r2SCAN+rVV10 run on hydroxylated m-HfO2(-111) with 2.3 terminal OH, 2.3 bridging OH and 2.3 H2O per nm², Si atom (in SiH3; bonded to 3 H, and to O of the surface) of the adsorbed product of the step O-H* + SiH3(NiPr2) → O-SiH3* + HNiPr2, at a coverage of 0.76/nm² (remark: the product may have lower forms) finished: smallest bonded Si–H distance = 1.48 angstrom, largest bond length d(Si–H) = 1.51 angstrom, d(Si–O_surf) = 1.62 angstrom, height above the topmost non-hydrogen atom of the adsorbate-free surface = 0.8 angstrom